DFT results

Formula, Space group, System, Functional, Mean atomic volume [Å3/atom]
In2PBi, I-42d, -, DFT-LDA, 30.1
PbGe2Si2, R3m, -, DFT (r2SCAN), 24.9
Ca6InGaO2, "Fm-3m, No. 225", at 2 GPa, PBEsol+D3(BJ), 20.4
TaNb2Ru, "F-43m, No. 216", -, DFT (r2SCAN), 16.6
Ga4AlN4As, "I-4m2, No. 119", -, hybrid DFT (HSE06), 13.0
KS, Immm, -, DFT (r2SCAN), 32.7
Co3AsTe4, "I-42m, No. 121", -, DFT (PBEsol), 23.5
Al2CO, "I-42d, No. 122", -, DFT (PBEsol), 11.2
MgCu5, "P-62m, No. 189", -, SevenNet-l3i5 (machine-learned potential), 12.8
PdAu2Zn2, "R-3m, No. 166", -1.5% biaxial strain in the (0001) plane, DFT (r2SCAN), 15.3
Sn7Se2Te5, "C2/m, No. 12", -, MACE-MPA-0 (machine-learned potential), 31.2
HfNi6Sn, "P4/mmm, No. 123", -, TM, 12.4